[r²SCAN] Ga₂Al₄N₃As₃ in #8, -2% [010] uniaxial strain: longest As bond length in the first coordination shell = 2.493 angstrom, avg. transverse strain ε_T = 0.583 %
[r²SCAN] Sc₆As₄TeS in #12, -1% [001] uniaxial strain: longest As bond length in the first coordination shell = 2.753 angstrom, avg. transverse strain ε_T = 0.249 %
[HSE06] In₃Al₂As₂Sb₃ in #8, biaxially strained by -1% in the (001) plane: longest As bond length in the first coordination shell = 2.671 angstrom, perpendicular strain ε_⊥ along the (001) normal = 0.844 %
[HSE06] Al5As3Se3 in Pmm2, at 1 GPa: longest As bond length in the first coordination shell = 2.453 angstrom, ΔV/V_0 = -1.865 %
[r²SCAN] In₃As₂Sb in #71: longest As bond length in the first coordination shell = 2.935 angstrom
[r²SCAN] WAs₂ in #36, -1.5% [001] uniaxial strain: longest As bond length in the first coordination shell = 2.613 angstrom, avg. transverse strain ε_T = 0.389 %
[GGA-PBEsol] InAl2As3 in Imm2, -1% uniaxial strain along [001]: longest As bond length in the first coordination shell = 2.634 angstrom, avg. transverse strain ε_T = 0.346 %
[r²SCAN] HfZrTiNi₄As₃P in #6, biaxially strained by -1% in the (001) plane: longest As bond length in the first coordination shell = 2.768 angstrom, perpendicular strain ε_⊥ along the (001) normal = 0.764 %
[r²SCAN] K₃Ag₂AuAs₂ in #12, biaxially strained by +1.2% in the (001) plane: longest As bond length in the first coordination shell = 2.554 angstrom, perpendicular strain ε_⊥ along the (001) normal = -0.876 %
[HSE06] Al₄PAsSb₂ in #8, -1.5% [001] uniaxial strain: longest As bond length in the first coordination shell = 2.486 angstrom, avg. transverse strain ε_T = 0.382 %
[HSE06] B₄BiAsSb₂ in #38: longest As bond length in the first coordination shell = 2.195 angstrom
[r2SCAN+D3(BJ)] anorpiment (As₂S₃): longest As bond length in the first coordination shell = 2.280 angstrom